Simulation summary

ordered GaSe0.5S0.5 (Pmn21) was studied in HSE06@PBE, where its theoretical VBM–CBM gap equals 2.10 eV.